- Ag$_{14}$Mg$_2$Te$_9$ (P$\bar{1}$): r²SCAN+rVV10 electron band mass 0.06 m₀